* a-SiO2 with CH3 bonded to surface Si at 4.1 groups/nm², O atom (bonded to H, and to Si of the surface) of intact adsorbed OH, coverage 0.69 per nm²: r2SCAN on r2SCAN+rVV10 geometries (remark: one small patch, and a learned potential made the glass; at best metastable, as a reacted form is lower; a bond of the surface opens) initial-state Bader charge of O (no core hole) -1.46 e, final-state Bader charge of O, including the core-hole charge -0.84 e, Bader electrons gained by the adsorbate upon core-hole creation (overestimates the charge transfer) 0.21